DFT results

| Compound | Symmetry | System | Functional | Workfunction [eV] |
|---|---|---|---|---|
| tetragonal BaY2O2 | I4/mmm, No. 139 | (103) facet | r2SCAN+rVV10 | 2.77 |
| tetragonal SrPd2As2 | I4/mmm, No. 139 | (103) facet | r²SCAN | 3.76 |
| trigonal Cu2Hg5Ti4Te6S2 | P-3m1, No. 164 | (0001) facet | r²SCAN | 5.76 |
| hexagonal Y5Ge3C | P63/mcm, No. 193 | (0001) facet | r²SCAN | 2.48 |